Computed values

At the r²SCAN level, the (110) Cu₄HfY surface in P4/mmm (9.4 Å thin film) shows a work function of 3.82 eV.

At the r2SCAN+SOC level, the (10-10) Zn₂RuZr₃ surface in P-3m1 (12.0 Å thin film) shows a work function of 3.80 eV.